Simulation summary

ferroelectric orthorhombic HfO2, -1% uniaxial deformation along [100] | GGA-PBEsol | maximum distance from Hf to its first-shell neighbors 2.212 Å | average strain perpendicular to the loading direction 0.269 %
orthorhombic Hf2ZrTiO8 in Cmm2, -1% uniaxial deformation along [100] | GGA-PBE | maximum distance from Hf to its first-shell neighbors 2.112 Å | average strain perpendicular to the loading direction 0.155 %
orthorhombic Mg3Hf2O7 in Cmc21, +1.5% (001) biaxial strain | r²SCAN | maximum distance from Hf to its first-shell neighbors 2.147 Å | strain along the (001) plane normal -0.852 %
HfZr2TiO8 in P2/m, +1% biaxial strain in the (001) plane | r²SCAN | maximum distance from Hf to its first-shell neighbors 2.092 Å | strain along the (001) plane normal -1.242 %
HfTi5N6 in P-1 | r²SCAN | maximum distance from Hf to its first-shell neighbors 2.178 Å
orthorhombic HfReS2Te2 in Imm2 | GGA-PBE | maximum distance from Hf to its first-shell neighbors 2.473 Å
monoclinic HfTaC2 in Cm, -3% (001) biaxial strain | r²SCAN | maximum distance from Hf to its first-shell neighbors 2.309 Å | strain along the (001) plane normal 1.560 %
orthorhombic Ba3HfTi2O9 in Pmm2, -0.8% (001) biaxial strain | r²SCAN | maximum distance from Hf to its first-shell neighbors 2.093 Å | strain along the (001) plane normal 0.706 %
Hf4Ti4Si5 in Cmmm, +3% biaxial strain in the (001) plane | GGA-PBE | maximum distance from Hf to its first-shell neighbors 3.151 Å | strain along the (001) plane normal -3.011 %
monoclinic HfSSe in P21/m, -0.8% uniaxial deformation along [001] | PBE+D3(BJ) | maximum distance from Hf to its first-shell neighbors 2.674 Å | average strain perpendicular to the loading direction 0.146 %
orthorhombic Hf2AlTiC4 in Pmmm, +0.5% uniaxial deformation along [100] | DFT-LDA | maximum distance from Hf to its first-shell neighbors 2.248 Å | average strain perpendicular to the loading direction -0.122 %
HfTiSiGe in Pm, -3% biaxial strain in the (001) plane | GGA-PBEsol | maximum distance from Hf to its first-shell neighbors 2.874 Å | strain along the (001) plane normal 3.129 %